| formula | system | method | remark | number of free electrons per dopant |
|---|---|---|---|---|
| 3C-SiC (space group F-43m) doped with 1.5×10²¹ cm⁻³ S occupying 3.12% of the C sites | neutral dopants in a periodic supercell, undoped r2SCAN lattice parameters, without SOC | LAK on r2SCAN geometries | not checked against measurements | 2 |
| ZnTe (F-43m) with Al on 3.12% of the Zn sites (5.6×10²⁰ cm⁻³) | periodic array of neutral dopants, at the undoped r2SCAN+rVV10 lattice, no spin-orbit coupling | r²SCAN | not checked against measurements | 1 |
| Si3Ge (P-4m2) with As on 0.521% of the Si sites (1.9×10²⁰ cm⁻³) | ordered alloy, periodic array of neutral dopants, site beside 2 Si and 2 Ge, at the undoped r2SCAN lattice, site symmetry mm2, no spin-orbit coupling | LAK on r2SCAN geometries | not checked against measurements; another form is close in energy, and other methods may prefer it | 1 |
| substitutionally Al-doped w-CdSe (P6_3mc), Al on 6.25% of the Cd sites, 1.1×10²¹ cm⁻³ | ordered neutral dopants, r2SCAN+rVV10 lattice parameters of the pristine host, spin-orbit coupling neglected | LAK on r2SCAN geometries | not checked against measurements | 1 |